rhombohedral LuAsO<sub>3</sub> in No. 160 was studied in PBEsol, where its shear modulus (Hill average) equals 24.47 GPa, its Young's modulus (Hill average) equals 66.59 GPa, its elastic constant C11 equals 157.7 GPa, its elastic constant C12 equals 99.66 GPa and its elastic constant C13 equals 53.55 GPa.